transition state in the aqueous cleavage of the Y-O bond of Y(OH)2(H2O)-OSi(OH)3 (a cluster model of a silicate of Y) by water, 3 further explicit waters, in pure water, hydrolysis; at this point: Y-O breaks by ωB97M-V/SMD//B3LYP-D4 -> Wiberg bond index of the Y–O bond to the leaving group 0.11